DFT results

formula  symmetry  method  remark  formation energy [eV per atom]  observed
YMnGa3  P4/mmm, No. 123  DFT-PBE  -  -0.40  -
MoRe  R-3m  DFT-r2SCAN  doubtful: it includes the strain energy of another functional's geometry  0.24  -
MgCd2HgSe4  Cm  DFT-PBEsol  -  -0.64  -
V2SeTe  C2/m, No. 12  LAK  doubtful: it includes the strain energy of another functional's geometry  -0.44  -
Al4PAs2Sb  Cm  optB86b-vdW  doubtful: it includes the strain energy of another functional's geometry  -0.41  -
Ca5V5O14  P1, No. 1  PBE+U  -  -2.88  -
In2SeS  Pmn21, No. 31  DFT-PBE  -  -0.49  -
CsMgF3  Pm-3m  PET-MAD-S 1.6 (machine-learned potential)  -  -3.48  -
Ta6MnCoC8  C2/m, No. 12  DFT-PBEsol  -  -0.26  -
BaPbSn2O6  I-42m  PBE+D3  -  -1.72  -
NbSiC2  P63mc, No. 186  optB88-vdW  doubtful: it includes the strain energy of another functional's geometry  0.07  -
Cs2RbSn3I9  P-3m1, No. 164  DFT-PBEsol  doubtful: it includes the strain energy of another functional's geometry  -1.09  -
ZrSiC2  Pm, No. 6  DFT-PBE  -  -0.14  -
SnZn2PSb  P4mm  DFT-PBE  -  0.11  -
Hf3CN2  Immm  WC  doubtful: it includes the strain energy of another functional's geometry  -1.69  -
Cr4AlGeC2  P-6m2, No. 187  DFT-PBE  doubtful: it includes the strain energy of another functional's geometry  -0.14  -
TiMoIr3Co3  P-4m2, No. 115  DFT (LDA)  doubtful: it includes the strain energy of another functional's geometry  -0.39  -
In2AuSb3  P-3m1, No. 164  DFT-PBE  -  -0.02  -
Hf2ZrNbO8  P-42m, No. 111  SevenNet-0 (machine-learned potential)  -  -3.16  -
Ge2Ga2Te5  P-3m1, No. 164  rSCAN  doubtful: it includes the strain energy of another functional's geometry  -0.12  -
MoVSi  F-43m, No. 216  DFT-PBEsol  -  0.38  -
Nb2O5  P2/m  DFT (LDA)  doubtful: it includes the strain energy of another functional's geometry  -3.03  formation enthalpy = -454 kcal/mol (high-temperature form, 298 K)
Zn3SeTe2  C2221, No. 20  AM05  doubtful: it includes the strain energy of another functional's geometry  -0.49  -
Sr2InFeO5  Ima2, No. 46  PBE+U  -  -2.45  -